First-principles data

Compound	Symmetry	Case	Theory	Remark	Result	experiment
Na3AlAs2	P21/c	temperature: 300	Boltzmann equation in PET-MAD, on a structure that the potential relaxed and DFT didn't	-	orientationally averaged κ_ph at T = 300 K from the BTE with MLIP force constants 1.17 W m⁻¹ K⁻¹; lattice contribution to the thermal conductivity at 300 K, maximum over all directions (Boltzmann transport, machine-learnt potential) 1.36 W m⁻¹ K⁻¹; smallest principal value of the MLIP-based BTE lattice thermal conductivity tensor at 300 K 0.88 W m⁻¹ K⁻¹; κ_L anisotropy (max/min) at 300 K from the phonon BTE with an ML potential 1.55; directionally averaged lattice thermal conductivity κ_L of the isotopically pure crystal at 300 K from the phonon BTE with an ML potential 1.17 W m⁻¹ K⁻¹; average phonon linewidth-to-frequency ratio at 300 K from the Boltzmann transport equation with a machine-learned interatomic potential 2.89 %	-
tetragonal cadmium silicon arsenide (CdSiAs2)	I-42d	temperature: 300	Boltzmann equation in PET-MAD, on a structure that the potential relaxed and DFT didn't	-	orientationally averaged κ_ph at T = 300 K from the BTE with MLIP force constants 8.79 W m⁻¹ K⁻¹; lattice contribution to the thermal conductivity at 300 K, maximum over all directions (Boltzmann transport, machine-learnt potential) 8.96 W m⁻¹ K⁻¹; smallest principal value of the MLIP-based BTE lattice thermal conductivity tensor at 300 K 8.45 W m⁻¹ K⁻¹; κ_L anisotropy (max/min) at 300 K from the phonon BTE with an ML potential 1.06; directionally averaged lattice thermal conductivity κ_L of the isotopically pure crystal at 300 K from the phonon BTE with an ML potential 8.93 W m⁻¹ K⁻¹; average phonon linewidth-to-frequency ratio at 300 K from the Boltzmann transport equation with a machine-learned interatomic potential 0.90 %	-
orthorhombic KBeAlAsP	Imm2	temperature: 300	Boltzmann equation in PET-MAD, on a structure that the potential relaxed and DFT didn't	-	orientationally averaged κ_ph at T = 300 K from the BTE with MLIP force constants 4.18 W m⁻¹ K⁻¹; lattice contribution to the thermal conductivity at 300 K, maximum over all directions (Boltzmann transport, machine-learnt potential) 5.82 W m⁻¹ K⁻¹; smallest principal value of the MLIP-based BTE lattice thermal conductivity tensor at 300 K 1.59 W m⁻¹ K⁻¹; κ_L anisotropy (max/min) at 300 K from the phonon BTE with an ML potential 3.66; directionally averaged lattice thermal conductivity κ_L of the isotopically pure crystal at 300 K from the phonon BTE with an ML potential 4.20 W m⁻¹ K⁻¹; average phonon linewidth-to-frequency ratio at 300 K from the Boltzmann transport equation with a machine-learned interatomic potential 2.42 %	-
orthorhombic Mg3Cd2ZnAs4	Pbca	temperature: 300	Boltzmann equation in PET-MAD, on a structure that the potential relaxed and DFT didn't	-	orientationally averaged κ_ph at T = 300 K from the BTE with MLIP force constants 0.79 W m⁻¹ K⁻¹; lattice contribution to the thermal conductivity at 300 K, maximum over all directions (Boltzmann transport, machine-learnt potential) 0.84 W m⁻¹ K⁻¹; smallest principal value of the MLIP-based BTE lattice thermal conductivity tensor at 300 K 0.74 W m⁻¹ K⁻¹; κ_L anisotropy (max/min) at 300 K from the phonon BTE with an ML potential 1.14; directionally averaged lattice thermal conductivity κ_L of the isotopically pure crystal at 300 K from the phonon BTE with an ML potential 0.79 W m⁻¹ K⁻¹; average phonon linewidth-to-frequency ratio at 300 K from the Boltzmann transport equation with a machine-learned interatomic potential 4.68 %	-
rhombohedral CuVO2	R-3m	temperature: 300, grain: 50	Boltzmann equation in PET-OMat, on a structure that the potential relaxed and DFT didn't	-	orientationally averaged κ_ph at T = 300 K from the BTE with MLIP force constants 17.09 W m⁻¹ K⁻¹; lattice contribution to the thermal conductivity at 300 K, maximum over all directions (Boltzmann transport, machine-learnt potential) 23.52 W m⁻¹ K⁻¹; smallest principal value of the MLIP-based BTE lattice thermal conductivity tensor at 300 K 13.88 W m⁻¹ K⁻¹; κ_L anisotropy (max/min) at 300 K from the phonon BTE with an ML potential 1.69; directionally averaged lattice thermal conductivity κ_L of the isotopically pure crystal at 300 K from the phonon BTE with an ML potential 17.20 W m⁻¹ K⁻¹; average phonon linewidth-to-frequency ratio at 300 K from the Boltzmann transport equation with a machine-learned interatomic potential 5.34 %	-
orthorhombic Ca2TeO5	Pna21	temperature: 300	Boltzmann equation in PET-MAD, on a structure that the potential relaxed and DFT didn't	-	orientationally averaged κ_ph at T = 300 K from the BTE with MLIP force constants 1.07 W m⁻¹ K⁻¹; lattice contribution to the thermal conductivity at 300 K, maximum over all directions (Boltzmann transport, machine-learnt potential) 1.15 W m⁻¹ K⁻¹; smallest principal value of the MLIP-based BTE lattice thermal conductivity tensor at 300 K 0.94 W m⁻¹ K⁻¹; κ_L anisotropy (max/min) at 300 K from the phonon BTE with an ML potential 1.23; directionally averaged lattice thermal conductivity κ_L of the isotopically pure crystal at 300 K from the phonon BTE with an ML potential 1.07 W m⁻¹ K⁻¹; average phonon linewidth-to-frequency ratio at 300 K from the Boltzmann transport equation with a machine-learned interatomic potential 7.07 %	-
NaCuO2	C2/m	temperature: 300, grain: 50	Boltzmann equation in PET-MAD, on a structure that the potential relaxed and DFT didn't	-	orientationally averaged κ_ph at T = 300 K from the BTE with MLIP force constants 16.89 W m⁻¹ K⁻¹; lattice contribution to the thermal conductivity at 300 K, maximum over all directions (Boltzmann transport, machine-learnt potential) 35.14 W m⁻¹ K⁻¹; smallest principal value of the MLIP-based BTE lattice thermal conductivity tensor at 300 K 5.76 W m⁻¹ K⁻¹; κ_L anisotropy (max/min) at 300 K from the phonon BTE with an ML potential 6.10; directionally averaged lattice thermal conductivity κ_L of the isotopically pure crystal at 300 K from the phonon BTE with an ML potential 17.03 W m⁻¹ K⁻¹; average phonon linewidth-to-frequency ratio at 300 K from the Boltzmann transport equation with a machine-learned interatomic potential 2.06 %	-
orthorhombic Rb2SnTe4	Pnma	temperature: 300	Boltzmann equation in PET-MAD, on a structure that the potential relaxed and DFT didn't	-	orientationally averaged κ_ph at T = 300 K from the BTE with MLIP force constants 0.23 W m⁻¹ K⁻¹; lattice contribution to the thermal conductivity at 300 K, maximum over all directions (Boltzmann transport, machine-learnt potential) 0.30 W m⁻¹ K⁻¹; smallest principal value of the MLIP-based BTE lattice thermal conductivity tensor at 300 K 0.18 W m⁻¹ K⁻¹; κ_L anisotropy (max/min) at 300 K from the phonon BTE with an ML potential 1.66; directionally averaged lattice thermal conductivity κ_L of the isotopically pure crystal at 300 K from the phonon BTE with an ML potential 0.23 W m⁻¹ K⁻¹; average phonon linewidth-to-frequency ratio at 300 K from the Boltzmann transport equation with a machine-learned interatomic potential 6.70 %	-
cubic NbIrSi	F-43m	temperature: 300	Boltzmann equation in PET-MAD, on a structure that the potential relaxed and DFT didn't	-	orientationally averaged κ_ph at T = 300 K from the BTE with MLIP force constants 35.22 W m⁻¹ K⁻¹; lattice contribution to the thermal conductivity at 300 K, maximum over all directions (Boltzmann transport, machine-learnt potential) 35.22 W m⁻¹ K⁻¹; smallest principal value of the MLIP-based BTE lattice thermal conductivity tensor at 300 K 35.22 W m⁻¹ K⁻¹; κ_L anisotropy (max/min) at 300 K from the phonon BTE with an ML potential 1.00; directionally averaged lattice thermal conductivity κ_L of the isotopically pure crystal at 300 K from the phonon BTE with an ML potential 35.42 W m⁻¹ K⁻¹; average phonon linewidth-to-frequency ratio at 300 K from the Boltzmann transport equation with a machine-learned interatomic potential 0.45 %	-
rhombohedral Mg2TiGeO6	R3	temperature: 300	Boltzmann equation in PET-MAD, on a structure that the potential relaxed and DFT didn't	-	orientationally averaged κ_ph at T = 300 K from the BTE with MLIP force constants 10.21 W m⁻¹ K⁻¹; lattice contribution to the thermal conductivity at 300 K, maximum over all directions (Boltzmann transport, machine-learnt potential) 10.64 W m⁻¹ K⁻¹; smallest principal value of the MLIP-based BTE lattice thermal conductivity tensor at 300 K 9.37 W m⁻¹ K⁻¹; κ_L anisotropy (max/min) at 300 K from the phonon BTE with an ML potential 1.14; directionally averaged lattice thermal conductivity κ_L of the isotopically pure crystal at 300 K from the phonon BTE with an ML potential 10.36 W m⁻¹ K⁻¹; average phonon linewidth-to-frequency ratio at 300 K from the Boltzmann transport equation with a machine-learned interatomic potential 1.73 %	-
AuGaSe2	Ibam	temperature: 300	Boltzmann equation in PET-MAD, on a structure that the potential relaxed and DFT didn't	-	orientationally averaged κ_ph at T = 300 K from the BTE with MLIP force constants 3.36 W m⁻¹ K⁻¹; lattice contribution to the thermal conductivity at 300 K, maximum over all directions (Boltzmann transport, machine-learnt potential) 4.81 W m⁻¹ K⁻¹; smallest principal value of the MLIP-based BTE lattice thermal conductivity tensor at 300 K 0.51 W m⁻¹ K⁻¹; κ_L anisotropy (max/min) at 300 K from the phonon BTE with an ML potential 9.48; directionally averaged lattice thermal conductivity κ_L of the isotopically pure crystal at 300 K from the phonon BTE with an ML potential 3.41 W m⁻¹ K⁻¹; average phonon linewidth-to-frequency ratio at 300 K from the Boltzmann transport equation with a machine-learned interatomic potential 1.77 %	-
orthorhombic CuPd3O4	Pmna	temperature: 300	Boltzmann equation in PET-MAD, on a structure that the potential relaxed and DFT didn't	-	orientationally averaged κ_ph at T = 300 K from the BTE with MLIP force constants 36.92 W m⁻¹ K⁻¹; lattice contribution to the thermal conductivity at 300 K, maximum over all directions (Boltzmann transport, machine-learnt potential) 40.79 W m⁻¹ K⁻¹; smallest principal value of the MLIP-based BTE lattice thermal conductivity tensor at 300 K 31.31 W m⁻¹ K⁻¹; κ_L anisotropy (max/min) at 300 K from the phonon BTE with an ML potential 1.30; directionally averaged lattice thermal conductivity κ_L of the isotopically pure crystal at 300 K from the phonon BTE with an ML potential 39.14 W m⁻¹ K⁻¹; average phonon linewidth-to-frequency ratio at 300 K from the Boltzmann transport equation with a machine-learned interatomic potential 0.69 %	-
hexagonal CuIrO2	P63/mmc	temperature: 300, grain: 50	Boltzmann equation in PET-MAD, on a structure that the potential relaxed and DFT didn't	-	orientationally averaged κ_ph at T = 300 K from the BTE with MLIP force constants 22.74 W m⁻¹ K⁻¹; lattice contribution to the thermal conductivity at 300 K, maximum over all directions (Boltzmann transport, machine-learnt potential) 24.41 W m⁻¹ K⁻¹; smallest principal value of the MLIP-based BTE lattice thermal conductivity tensor at 300 K 19.40 W m⁻¹ K⁻¹; κ_L anisotropy (max/min) at 300 K from the phonon BTE with an ML potential 1.26; directionally averaged lattice thermal conductivity κ_L of the isotopically pure crystal at 300 K from the phonon BTE with an ML potential 23.29 W m⁻¹ K⁻¹; average phonon linewidth-to-frequency ratio at 300 K from the Boltzmann transport equation with a machine-learned interatomic potential 1.93 %	-
tetragonal Mg2ZnV2O8	I-4	temperature: 300	Boltzmann equation in PET-MAD, on a structure that the potential relaxed and DFT didn't	-	orientationally averaged κ_ph at T = 300 K from the BTE with MLIP force constants 1.50 W m⁻¹ K⁻¹; lattice contribution to the thermal conductivity at 300 K, maximum over all directions (Boltzmann transport, machine-learnt potential) 1.72 W m⁻¹ K⁻¹; smallest principal value of the MLIP-based BTE lattice thermal conductivity tensor at 300 K 1.05 W m⁻¹ K⁻¹; κ_L anisotropy (max/min) at 300 K from the phonon BTE with an ML potential 1.65; directionally averaged lattice thermal conductivity κ_L of the isotopically pure crystal at 300 K from the phonon BTE with an ML potential 1.50 W m⁻¹ K⁻¹; average phonon linewidth-to-frequency ratio at 300 K from the Boltzmann transport equation with a machine-learned interatomic potential 3.98 %	-
tetragonal CuInGe2N4	I-4	temperature: 300, grain: 20	Boltzmann equation in PET-MAD, on a structure that the potential relaxed and DFT didn't	without scattering by electrons; metallic, and in good metals electrons carry most of the heat; the lattice part leaves out scattering by electrons, so may be too high	orientationally averaged κ_ph at T = 300 K from the BTE with MLIP force constants 11.57 W m⁻¹ K⁻¹; lattice contribution to the thermal conductivity at 300 K, maximum over all directions (Boltzmann transport, machine-learnt potential) 12.98 W m⁻¹ K⁻¹; smallest principal value of the MLIP-based BTE lattice thermal conductivity tensor at 300 K 10.86 W m⁻¹ K⁻¹; κ_L anisotropy (max/min) at 300 K from the phonon BTE with an ML potential 1.20; directionally averaged lattice thermal conductivity κ_L of the isotopically pure crystal at 300 K from the phonon BTE with an ML potential 11.71 W m⁻¹ K⁻¹; κ_ph(300 K) along a from Boltzmann transport with a machine-learned force field 10.86 W m⁻¹ K⁻¹	-
La2Hf2O7	Fd-3m	temperature: 300	Boltzmann equation in PET-MAD, on a structure that the potential relaxed and DFT didn't	-	orientationally averaged κ_ph at T = 300 K from the BTE with MLIP force constants 2.32 W m⁻¹ K⁻¹; lattice contribution to the thermal conductivity at 300 K, maximum over all directions (Boltzmann transport, machine-learnt potential) 2.32 W m⁻¹ K⁻¹; smallest principal value of the MLIP-based BTE lattice thermal conductivity tensor at 300 K 2.32 W m⁻¹ K⁻¹; κ_L anisotropy (max/min) at 300 K from the phonon BTE with an ML potential 1.00; directionally averaged lattice thermal conductivity κ_L of the isotopically pure crystal at 300 K from the phonon BTE with an ML potential 2.33 W m⁻¹ K⁻¹; average phonon linewidth-to-frequency ratio at 300 K from the Boltzmann transport equation with a machine-learned interatomic potential 4.70 %	-
monoclinic Tl2Ca2O5	C2/m	temperature: 300	Boltzmann equation in PET-MAD, on a structure that the potential relaxed and DFT didn't	-	orientationally averaged κ_ph at T = 300 K from the BTE with MLIP force constants 2.51 W m⁻¹ K⁻¹; lattice contribution to the thermal conductivity at 300 K, maximum over all directions (Boltzmann transport, machine-learnt potential) 3.95 W m⁻¹ K⁻¹; smallest principal value of the MLIP-based BTE lattice thermal conductivity tensor at 300 K 1.51 W m⁻¹ K⁻¹; κ_L anisotropy (max/min) at 300 K from the phonon BTE with an ML potential 2.62; directionally averaged lattice thermal conductivity κ_L of the isotopically pure crystal at 300 K from the phonon BTE with an ML potential 2.51 W m⁻¹ K⁻¹; average phonon linewidth-to-frequency ratio at 300 K from the Boltzmann transport equation with a machine-learned interatomic potential 3.96 %	-
cubic TiPtGe	F-43m	temperature: 300	Boltzmann equation in PET-MAD, on a structure that the potential relaxed and DFT didn't	-	orientationally averaged κ_ph at T = 300 K from the BTE with MLIP force constants 26.83 W m⁻¹ K⁻¹; lattice contribution to the thermal conductivity at 300 K, maximum over all directions (Boltzmann transport, machine-learnt potential) 26.83 W m⁻¹ K⁻¹; smallest principal value of the MLIP-based BTE lattice thermal conductivity tensor at 300 K 26.83 W m⁻¹ K⁻¹; κ_L anisotropy (max/min) at 300 K from the phonon BTE with an ML potential 1.00; directionally averaged lattice thermal conductivity κ_L of the isotopically pure crystal at 300 K from the phonon BTE with an ML potential 27.58 W m⁻¹ K⁻¹; average phonon linewidth-to-frequency ratio at 300 K from the Boltzmann transport equation with a machine-learned interatomic potential 0.46 %	-
trigonal Mg2ZnO3	P-3m1	temperature: 300	Boltzmann equation in PET-MAD, on a structure that the potential relaxed and DFT didn't	-	orientationally averaged κ_ph at T = 300 K from the BTE with MLIP force constants 12.00 W m⁻¹ K⁻¹; lattice contribution to the thermal conductivity at 300 K, maximum over all directions (Boltzmann transport, machine-learnt potential) 13.35 W m⁻¹ K⁻¹; smallest principal value of the MLIP-based BTE lattice thermal conductivity tensor at 300 K 9.31 W m⁻¹ K⁻¹; κ_L anisotropy (max/min) at 300 K from the phonon BTE with an ML potential 1.43; directionally averaged lattice thermal conductivity κ_L of the isotopically pure crystal at 300 K from the phonon BTE with an ML potential 12.41 W m⁻¹ K⁻¹; average phonon linewidth-to-frequency ratio at 300 K from the Boltzmann transport equation with a machine-learned interatomic potential 1.97 %	-
monoclinic Si5C2N4	Cm	temperature: 300, grain: 20	Boltzmann equation in PET-MAD, on a structure that the potential relaxed and DFT didn't	-	orientationally averaged κ_ph at T = 300 K from the BTE with MLIP force constants 201.66 W m⁻¹ K⁻¹; lattice contribution to the thermal conductivity at 300 K, maximum over all directions (Boltzmann transport, machine-learnt potential) 212.07 W m⁻¹ K⁻¹; smallest principal value of the MLIP-based BTE lattice thermal conductivity tensor at 300 K 195.99 W m⁻¹ K⁻¹; κ_L anisotropy (max/min) at 300 K from the phonon BTE with an ML potential 1.08; directionally averaged lattice thermal conductivity κ_L of the isotopically pure crystal at 300 K from the phonon BTE with an ML potential 211.22 W m⁻¹ K⁻¹; average phonon linewidth-to-frequency ratio at 300 K from the Boltzmann transport equation with a machine-learned interatomic potential 0.15 %	-
orthorhombic dicalcium ferrite (Ca2Fe2O5)	Pnma	temperature: 300	Boltzmann equation in PET-OMat, on a structure that the potential relaxed and DFT didn't	-	orientationally averaged κ_ph at T = 300 K from the BTE with MLIP force constants 3.44 W m⁻¹ K⁻¹; lattice contribution to the thermal conductivity at 300 K, maximum over all directions (Boltzmann transport, machine-learnt potential) 3.92 W m⁻¹ K⁻¹; smallest principal value of the MLIP-based BTE lattice thermal conductivity tensor at 300 K 2.98 W m⁻¹ K⁻¹; κ_L anisotropy (max/min) at 300 K from the phonon BTE with an ML potential 1.32; directionally averaged lattice thermal conductivity κ_L of the isotopically pure crystal at 300 K from the phonon BTE with an ML potential 3.45 W m⁻¹ K⁻¹; average phonon linewidth-to-frequency ratio at 300 K from the Boltzmann transport equation with a machine-learned interatomic potential 3.09 %	-
trigonal Ga2AlN3	P3m1	temperature: 300	Boltzmann equation in PET-MAD, on a structure that the potential relaxed and DFT didn't	-	orientationally averaged κ_ph at T = 300 K from the BTE with MLIP force constants 121.11 W m⁻¹ K⁻¹; lattice contribution to the thermal conductivity at 300 K, maximum over all directions (Boltzmann transport, machine-learnt potential) 141.31 W m⁻¹ K⁻¹; smallest principal value of the MLIP-based BTE lattice thermal conductivity tensor at 300 K 80.70 W m⁻¹ K⁻¹; κ_L anisotropy (max/min) at 300 K from the phonon BTE with an ML potential 1.75; directionally averaged lattice thermal conductivity κ_L of the isotopically pure crystal at 300 K from the phonon BTE with an ML potential 138.43 W m⁻¹ K⁻¹; average phonon linewidth-to-frequency ratio at 300 K from the Boltzmann transport equation with a machine-learned interatomic potential 0.20 %	-
rhombohedral NaInSe2	R-3m	temperature: 300	Boltzmann equation in PET-MAD, on a structure that the potential relaxed and DFT didn't	-	orientationally averaged κ_ph at T = 300 K from the BTE with MLIP force constants 1.98 W m⁻¹ K⁻¹; lattice contribution to the thermal conductivity at 300 K, maximum over all directions (Boltzmann transport, machine-learnt potential) 2.39 W m⁻¹ K⁻¹; smallest principal value of the MLIP-based BTE lattice thermal conductivity tensor at 300 K 1.16 W m⁻¹ K⁻¹; κ_L anisotropy (max/min) at 300 K from the phonon BTE with an ML potential 2.06; directionally averaged lattice thermal conductivity κ_L of the isotopically pure crystal at 300 K from the phonon BTE with an ML potential 1.99 W m⁻¹ K⁻¹; average phonon linewidth-to-frequency ratio at 300 K from the Boltzmann transport equation with a machine-learned interatomic potential 3.51 %	-
Cu2HfO4	I41/a	temperature: 300	Boltzmann equation in PET-OMat, on a structure that the potential relaxed and DFT didn't	without scattering by spins	orientationally averaged κ_ph at T = 300 K from the BTE with MLIP force constants 8.76 W m⁻¹ K⁻¹; lattice contribution to the thermal conductivity at 300 K, maximum over all directions (Boltzmann transport, machine-learnt potential) 9.47 W m⁻¹ K⁻¹; smallest principal value of the MLIP-based BTE lattice thermal conductivity tensor at 300 K 7.32 W m⁻¹ K⁻¹; κ_L anisotropy (max/min) at 300 K from the phonon BTE with an ML potential 1.29; directionally averaged lattice thermal conductivity κ_L of the isotopically pure crystal at 300 K from the phonon BTE with an ML potential 8.83 W m⁻¹ K⁻¹; κ_ph(300 K) along a from Boltzmann transport with a machine-learned force field 9.47 W m⁻¹ K⁻¹	-
tetragonal HgGa2GeAs4	I-42m	temperature: 300, grain: 50	Boltzmann equation in PET-MAD, on a structure that the potential relaxed and DFT didn't	-	orientationally averaged κ_ph at T = 300 K from the BTE with MLIP force constants 7.12 W m⁻¹ K⁻¹; lattice contribution to the thermal conductivity at 300 K, maximum over all directions (Boltzmann transport, machine-learnt potential) 7.39 W m⁻¹ K⁻¹; smallest principal value of the MLIP-based BTE lattice thermal conductivity tensor at 300 K 6.59 W m⁻¹ K⁻¹; κ_L anisotropy (max/min) at 300 K from the phonon BTE with an ML potential 1.12; directionally averaged lattice thermal conductivity κ_L of the isotopically pure crystal at 300 K from the phonon BTE with an ML potential 7.20 W m⁻¹ K⁻¹; average phonon linewidth-to-frequency ratio at 300 K from the Boltzmann transport equation with a machine-learned interatomic potential 1.10 %	-
tetragonal LiNbOF4	P4/n	temperature: 300	Boltzmann equation in PET-MAD, on a structure that the potential relaxed and DFT didn't	-	orientationally averaged κ_ph at T = 300 K from the BTE with MLIP force constants 2.31 W m⁻¹ K⁻¹; lattice contribution to the thermal conductivity at 300 K, maximum over all directions (Boltzmann transport, machine-learnt potential) 4.21 W m⁻¹ K⁻¹; smallest principal value of the MLIP-based BTE lattice thermal conductivity tensor at 300 K 1.37 W m⁻¹ K⁻¹; κ_L anisotropy (max/min) at 300 K from the phonon BTE with an ML potential 3.08; directionally averaged lattice thermal conductivity κ_L of the isotopically pure crystal at 300 K from the phonon BTE with an ML potential 2.32 W m⁻¹ K⁻¹; average phonon linewidth-to-frequency ratio at 300 K from the Boltzmann transport equation with a machine-learned interatomic potential 5.03 %	-
monoclinic tin dioxide (SnO2)	C2/m	temperature: 300	Boltzmann equation in PET-MAD, on a structure that the potential relaxed and DFT didn't	-	orientationally averaged κ_ph at T = 300 K from the BTE with MLIP force constants 25.05 W m⁻¹ K⁻¹; lattice contribution to the thermal conductivity at 300 K, maximum over all directions (Boltzmann transport, machine-learnt potential) 41.51 W m⁻¹ K⁻¹; smallest principal value of the MLIP-based BTE lattice thermal conductivity tensor at 300 K 14.64 W m⁻¹ K⁻¹; κ_L anisotropy (max/min) at 300 K from the phonon BTE with an ML potential 2.84; directionally averaged lattice thermal conductivity κ_L of the isotopically pure crystal at 300 K from the phonon BTE with an ML potential 26.25 W m⁻¹ K⁻¹; average phonon linewidth-to-frequency ratio at 300 K from the Boltzmann transport equation with a machine-learned interatomic potential 0.70 %	SnO2 (P42/mnm): thermal conductivity 30.3 W/(m K) (ceramic, 311 K, 98% SnO2, bulk density 6.62 g/cm3)
triclinic Ac2Si2O7	P-1	temperature: 300	Boltzmann equation in PET-MAD, on a structure that the potential relaxed and DFT didn't	-	orientationally averaged κ_ph at T = 300 K from the BTE with MLIP force constants 1.19 W m⁻¹ K⁻¹; lattice contribution to the thermal conductivity at 300 K, maximum over all directions (Boltzmann transport, machine-learnt potential) 1.35 W m⁻¹ K⁻¹; smallest principal value of the MLIP-based BTE lattice thermal conductivity tensor at 300 K 0.97 W m⁻¹ K⁻¹; κ_L anisotropy (max/min) at 300 K from the phonon BTE with an ML potential 1.39; directionally averaged lattice thermal conductivity κ_L of the isotopically pure crystal at 300 K from the phonon BTE with an ML potential 1.20 W m⁻¹ K⁻¹; average phonon linewidth-to-frequency ratio at 300 K from the Boltzmann transport equation with a machine-learned interatomic potential 2.70 %	-
monoclinic BiRh2SbSe2	P21	temperature: 300	Boltzmann equation in PET-MAD, on a structure that the potential relaxed and DFT didn't	-	orientationally averaged κ_ph at T = 300 K from the BTE with MLIP force constants 9.50 W m⁻¹ K⁻¹; lattice contribution to the thermal conductivity at 300 K, maximum over all directions (Boltzmann transport, machine-learnt potential) 9.90 W m⁻¹ K⁻¹; smallest principal value of the MLIP-based BTE lattice thermal conductivity tensor at 300 K 8.94 W m⁻¹ K⁻¹; κ_L anisotropy (max/min) at 300 K from the phonon BTE with an ML potential 1.11; directionally averaged lattice thermal conductivity κ_L of the isotopically pure crystal at 300 K from the phonon BTE with an ML potential 9.71 W m⁻¹ K⁻¹; average phonon linewidth-to-frequency ratio at 300 K from the Boltzmann transport equation with a machine-learned interatomic potential 0.34 %	-
orthorhombic ZnB12C2	Imma	temperature: 300	Boltzmann equation in PET-MAD, on a structure that the potential relaxed and DFT didn't	-	orientationally averaged κ_ph at T = 300 K from the BTE with MLIP force constants 20.36 W m⁻¹ K⁻¹; lattice contribution to the thermal conductivity at 300 K, maximum over all directions (Boltzmann transport, machine-learnt potential) 27.33 W m⁻¹ K⁻¹; smallest principal value of the MLIP-based BTE lattice thermal conductivity tensor at 300 K 11.38 W m⁻¹ K⁻¹; κ_L anisotropy (max/min) at 300 K from the phonon BTE with an ML potential 2.40; directionally averaged lattice thermal conductivity κ_L of the isotopically pure crystal at 300 K from the phonon BTE with an ML potential 24.56 W m⁻¹ K⁻¹; average phonon linewidth-to-frequency ratio at 300 K from the Boltzmann transport equation with a machine-learned interatomic potential 0.42 %	-
tetragonal hafnium oxide (HfO2)	I41/amd	temperature: 300, grain: 20	Boltzmann equation in PET-MAD, on a structure that the potential relaxed and DFT didn't	-	orientationally averaged κ_ph at T = 300 K from the BTE with MLIP force constants 13.10 W m⁻¹ K⁻¹; lattice contribution to the thermal conductivity at 300 K, maximum over all directions (Boltzmann transport, machine-learnt potential) 15.83 W m⁻¹ K⁻¹; smallest principal value of the MLIP-based BTE lattice thermal conductivity tensor at 300 K 7.62 W m⁻¹ K⁻¹; κ_L anisotropy (max/min) at 300 K from the phonon BTE with an ML potential 2.08; directionally averaged lattice thermal conductivity κ_L of the isotopically pure crystal at 300 K from the phonon BTE with an ML potential 13.14 W m⁻¹ K⁻¹; average phonon linewidth-to-frequency ratio at 300 K from the Boltzmann transport equation with a machine-learned interatomic potential 1.67 %	HfO2 (monoclinic, P21/c): thermal conductivity 1.14 W/(m K)
monoclinic Ho13Cr5Sb6O42	C2/m	temperature: 300	Boltzmann equation in PET-OMat, on a structure that the potential relaxed and DFT didn't	-	orientationally averaged κ_ph at T = 300 K from the BTE with MLIP force constants 2.06 W m⁻¹ K⁻¹; directionally averaged lattice thermal conductivity κ_L of the isotopically pure crystal at 300 K from the phonon BTE with an ML potential 2.06 W m⁻¹ K⁻¹; average phonon linewidth-to-frequency ratio at 300 K from the Boltzmann transport equation with a machine-learned interatomic potential 3.93 %; relative weight of the Wigner coherence term in κ_lat at 300 K (BTE with an ML interatomic potential) 33.27 %; proportion of heat-carrying phonon scattering due to 4-phonon interactions at 300 K (Peierls-Boltzmann equation, machine-learning force field) 10.0 %; phonon mean free path at 50% cumulative lattice thermal conductivity at 300 K (BTE, machine-learning potential) 39.7 nm	-